N on O's site next to a vacancy of Y in cubic Y2O3 (Ia-3) (charge +1, spin 1/2, on the Y site with 6 O at a mean 2.28 Å, about C1 symmetry, nucleus: O with 1 N at 1.36 Å and 3 Y at 2.43 to 2.74 Å, 1.36 Å from the atom with the most spin, mean of 2 alike) was studied in PBEsol on HSE06 geometries, where its ¹⁷O hyperfine coupling (A_xx + A_yy + A_zz)/3 equals -6.35 MHz, its electron–nuclear dipolar coupling constant T for ¹⁷O (A∥ = A_iso + 2T) equals -26.1 MHz, its electric quadrupole interaction constant eQV_zz/h of O-17 equals -10.8 MHz and its net spin within the atom's Voronoi cell equals 0.160 electrons.
Within r²SCAN on HSE06 geometries, a Ru interstitial defect in sapphire (Al2O3) (charge -1, spin 1/2, about C1 symmetry, nucleus: O with 3 Al at 1.80 to 1.97 Å, 2.77 Å from the atom with the most spin) (remark: this charge is never the stable one; in a test radical the isotropic part was over 25% off the all-electron value) is found to have a ¹⁷O hyperfine coupling (A_xx + A_yy + A_zz)/3 of -87.0 MHz and an electron–nuclear dipolar coupling constant T for ¹⁷O (A∥ = A_iso + 2T) of -7.99 MHz.
The complex formed by a missing Ga atom and a W-on-In substitution in GaInO4Zn (P2/m) (Ga and Zn ordered in rows, charge -1, spin 1/2, on the In site with 6 O at a mean 2.19 Å, about C1 symmetry, nucleus: O with 1 W at 1.98 Å, 1 Zn at 2.08 Å and 2 In at 2.22 to 2.23 Å, 1.98 Å from the atom with the most spin) was studied in HSE06 hybrid DFT (remark: sensitive to the k-mesh), where its ¹⁷O hyperfine coupling (A_xx + A_yy + A_zz)/3 equals -1.74 MHz, its electron–nuclear dipolar coupling constant T for ¹⁷O (A∥ = A_iso + 2T) equals -6.73 MHz, its electric quadrupole interaction constant eQV_zz/h of O-17 equals 1.43 MHz, its η_EFG equals 0.45, its net spin within the atom's Voronoi cell equals 0.050 electrons and its N_p↑ − N_p↓ in the atom's PAW sphere equals 0.017 electrons.
Within DD-PBE0 on HSE06 geometries, F on O's site next to Nb on Hf's site in monoclinic HfO2 (P21/c) (charge 0, spin 1, on the O site with 3 Hf at a mean 2.08 Å, about C1 symmetry, nucleus: O with 3 Hf at 2.12 to 2.22 Å and 1 Nb at 2.17 Å, 2.17 Å from the atom with the most spin) is found to have a ¹⁷O hyperfine coupling (A_xx + A_yy + A_zz)/3 of 2.19 MHz, an electron–nuclear dipolar coupling constant T for ¹⁷O (A∥ = A_iso + 2T) of 1.51 MHz, an electric quadrupole interaction constant eQV_zz/h of O-17 of -1.32 MHz and a net spin within the atom's Voronoi cell of 0.058 electrons.